Simulation summary

gas-phase dissociation Sn(OH)(dmamp) → Sn(OH) + dmamp, dmamp: 1-dimethylamino-2-methyl-2-propoxo; ωB97M-V//ωB97X-D3(BJ) (remark: not checked against measurements); bond dissociation energy at 0 K 4.21 eV
Rh-Al compound RhAl (Pm-3m), freestanding (110) thin film (t = 1.05 nm), slab of 5 atomic layers, ordered H adlayer (8 atoms/nm²) on the top surface; r2SCAN; height of H above the film's highest atom 0.99 Å; shortest distance from adsorbed H to Rh 1.85 Å; shortest distance from adsorbed H to Al 2.01 Å
InGaZnO4 in the amorphous phase, O atom (bonded to 2 Ga and 1 Zn; 2.53 Å from the defect) at an O vacancy (charge +2; the missing O was bonded to 2 Ga and 1 Zn; nearest metals Zn at 1.8 Å, Ga at 2.2 Å, Ga at 2.3 Å, Zn at 2.9 Å and Zn at 3.4 Å); LAK on r2SCAN geometries (remark: such values missed their lab check; a learned potential made the glass); quadrupole coupling C_Q of ¹⁷O 4.24 MHz
clean 2×1 Si(001) with all top-layer sites occupied by germanium, reaction SiH3CH3(g) → SiH2CH3* + H* (dissociative adsorption) at the two atoms of one dimer (bare Ge and bare Ge), 2.36 nm² surface cell; HSE06-D3(BJ)//r2SCAN+rVV10 (remark: not checked against measurements); adsorption energy before reaction (negative if bound) -0.63 eV; reaction energy (from the separated reactants to the product) -1.77 eV
reaction SiCl* → Cl* + Si* on Si/Ti-terminated C54-TiSi2(131) (axes a < b < c); RPBE//rev-vdW-DF2 (remark: the saddle is mainly another motion than the bond's breaking); activation barrier from the adsorbed reactant 0.02 eV
Si2N2O (Cmc21), C on N's site next to interstitial H, charge -1, spin 1/2, about C1 symmetry, nucleus: Si with 1 O at 1.64 Å, 2 N at 1.73 to 1.74 Å and 1 C at 1.77 Å, 2.21 Å from the atom with the most spin; HSE06 (remark: this charge is never the stable one); net spin on the atom (in its Voronoi cell) 0.002 electrons; net s spin on the atom (in its PAW sphere) 0.001 electrons
C (Fd-3m), B on C's site next to interstitial H, charge 0, C1 but nearly Cs symmetry, local vibrational mode: the highest of 3, an asymmetric C-H-B stretch; r2SCAN; isotope shift of the harmonic wavenumber (D in place of the defect's H) -754.9 cm-1; harmonic H/D wavenumber ratio (D in place of the defect's H) 1.369; isotope shift of the harmonic wavenumber (¹⁰B in place of ¹¹B at the defect's B) 4.8 cm-1
hexagonal GaN, Pd_i diffusion, path: the lowest for long-range travel within one plane, charge +2; PBEsol (remark: a change of spin could lower the barrier; a rival form or path lies close; not checked against measurements); migration volume (positive if pressure raises the barrier) 3.1 Å³
CH3O* dissociation into CH3* + O* on ScSi(010) (Sc/Si termination, c < a < b setting); harmonic transition-state theory on optB88-vdW//rev-vdW-DF2 (remark: the same calculation in rev-vdW-DF2 missed its lab check on barriers); log10 of the forward rate constant in s⁻¹ (200 °C) -2.5; log10 of the forward rate constant in s⁻¹ (300 °C) 0.3; log10 of the forward rate constant in s⁻¹ (400 °C) 2.3
clean (111) surface of rhodium, C atom (in C4H12N2Si; bonded to 3 H and N; one of 4 alike) of reacted SiH2(NMe2)2 (split into C4H12N2Si (on Rh) and 2 × H (on Rh)), at a coverage of 1.01/nm²; r2SCAN on r2SCAN+rVV10 geometries (remark: other products may be lower); Bader charge of C (ground state) 0.43 e; range of the initial-state C 1s shifts over the like atoms (highest less lowest) 0.34 eV
one bromine atom incorporated in MnP-type RhSi at the silicon lattice site 2.6 Å below the (011) surface terminated by silicon, indices refer to a cell with b < a < c; rev-vdW-DF2 (remark: this method missed its lab check on pure metals; reference state: a whole plane shifted sideways, so it may depend on the slab's size); segregation energy (from the like site 4.2 Å deep, negative if this site is favored) 0.59 eV
the reaction NH3* → NH2* + H* on Mo(110) precovered with 5.3 Cl per nm², 1.12 nm² cell; RPBE//rev-vdW-DF2 (remark: the layer rearranges into a higher form than its reference, and a lower one may exist; any barrier to entering the layer is left out); energy of the transition state relative to the gas-phase reactant 0.77 eV